{"formula": "Ge(110) with every top Ge atom bearing a single H", "case": "etch step (*Ge)(*GeH)2GeI + I(g) → (*GeH)2GeI2 + *Ge• (I• breaking the Ge-Ge back bond), 1.36 nm² slab cell", "xc": "r2SCAN+rVV10", "length of the new Ge-I bond in the product [Å]": 2.57}
{"formula": "As vacancy near the pseudomorphic In0.5Al0.5As/In0.5Ga0.5As(001) interface", "case": "9.5 Å into the In0.5Ga0.5As from interface 2, at a site bonded to 2 Ga + 2 In, Fermi level at the VBM of In0.5Ga0.5As, against grey As", "xc": "DFT (r2SCAN)", "remark": "one site in one model; not checked against measurements", "formation energy (charge +3) [eV]": 3.29, "formation energy (charge +1) [eV]": 2.26, "formation energy (charge 0) [eV]": 2.77, "formation energy (charge -2) [eV]": 4.09}
{"formula": "cubic Y2O3", "case": "Zr substituting for Y next to interstitial H, charge -1, spin 1/2, on the Y site with 6 O at a mean 2.28 Å, about C1 symmetry, nucleus: O with 4 Y at 2.24 to 2.31 Å, 4.08 Å from the atom with the most spin", "xc": "r2SCAN on HSE06 geometries", "remark": "in a test radical the isotropic part was over 25% off the all-electron value", "isotropic ¹⁷O hyperfine coupling a [MHz]": -11.2, "axial ¹⁷O hyperfine coupling b (A∥ = a + 2b) [MHz]": -2.60}
{"formula": "fluorinated monoclinic HfO2(001) surface with 7.6 bridging F atoms per nm²", "case": "surface Hf atom (bonded to 4 O and 2 F, and to Br of the adsorbate; 0.9 Å below the adsorbate-free surface's top heavy atom) beside reacted HBr (split into Br (on Hf) and H (on O)), 0.95 nm⁻² coverage", "xc": "HSE06 ΔSCF on r2SCAN+rVV10 geometries", "remark": "its lab check passed, but had no case like this; one of several forms of this termination; the surface is metastable, as it has a lower form; its calibration, in a metal, may not carry over; other products may be lower; less sure for a transition metal in a compound", "core-level Hf 4f7/2 binding energy (from the vacuum level of the adsorbate-free surface, calibrated to one measured line) [eV]": 23.07}
{"formula": "InP (110) surface, bare before adsorption, with 2.7 × 10¹⁴ N atoms/cm² adsorbed", "case": "reaction 1/2 N2(g) → N(surface), 1.47 nm² slab cell", "xc": "HSE06//r2SCAN+rVV10", "remark": "r2SCAN+rVV10 missed its lab check on metals; a rebuilt layer, which a real surface needn't reach", "mean reaction energy (from zero up to this coverage) [eV]": 0.29, "mean reaction energy (from 1.4 per nm² up to this coverage) [eV]": -0.26}
{"formula": "cyclo[CCCH2CH2CCCH2CH2]* + * → cyclo[CCCH2CH2CCCH2CH]* + H* over Ir(100)", "xc": "harmonic transition-state theory on r2SCAN+rVV10//rev-vdW-DF2", "remark": "the same calculation in rev-vdW-DF2 missed its lab check on barriers", "log10 of the forward rate constant in s⁻¹ (200 °C)": 7.8, "log10 of the forward rate constant in s⁻¹ (300 °C)": 8.8, "log10 of the forward rate constant in s⁻¹ (400 °C)": 9.4, "log10 of the backward rate constant in s⁻¹ (300 °C, per site at unit coverages)": 5.0}
{"formula": "one excess Ta atom in hydrogenated a-SiCN at 39 at.% H", "case": "q = 0, ensemble mean over amorphous models, lowest-energy site in each", "xc": "r2SCAN+rVV10 on r2SCAN geometries", "remark": "not checked against measurements; the glass is a bond-switching model", "solution energy (against bulk Ta) [eV]": 2.05, "solution energy (against a free Ta atom) [eV]": -6.25}
{"formula": "borophosphosilicate glass with three B and two P to 14 Si (modelled as Si28B6P4O75)", "case": "reaction Si-O + HBr → Si-Br + H-O of one molecule with one Si-O bond, at one 1.6 Å bond picked for a low product, with the attacked Si bonded to 4 O, and the leaving O to 1 B and 1 Si at an angle of 140° to the bond, at the transition state", "xc": "r2SCAN+rVV10", "remark": "the glass is a bond-switching model", "distance from the attacked Si to the leaving O [Å]": 1.88, "distance from the attacked Si to the molecule's Br [Å]": 2.65, "distance from the molecule's Br to the transferred H [Å]": 2.00, "distance from the leaving O to the transferred H [Å]": 1.01}